Calculated properties

- cubic FeBe2H6 in #225: r2SCAN ρ_calc 2.84 g cm⁻³, E_coh 2.78 eV atom⁻¹
- tetragonal Na2MnN2 in #82: r²SCAN+rVV10 ρ_calc 3.33 g cm⁻³, energy relative to competing phases 181 meV atom⁻¹, E_coh 3.30 eV atom⁻¹
- monoclinic AuCrF5 in #15: r²SCAN+U ρ_calc 6.00 g cm⁻³, energy relative to competing phases 60 meV atom⁻¹
- cubic IrSn2 in #225: r2SCAN ρ_calc 11.06 g cm⁻³, energy relative to competing phases -45 meV atom⁻¹, E_coh 4.85 eV atom⁻¹, D(E_F) 0.40 per eV per atom